DFT results

* cobalt disilicide in No. 225, random substitution of silicon by cobalt, 18% Si-site defects, equivalent to 12.1 in every 100 lattice sites, spins initialized ferromagnetically: GGA-PBEsol shortest distance from Co to the nearest Co 2.23 Å, shortest distance from Co to the nearest Si 2.24 Å, shortest distance from Si to the nearest Si 2.60 Å